Computed values

Calculations on CdZn2O3 (Cmc21, No. 36) with HSE06+D3 yield a calculated E_gap of 1.90 eV.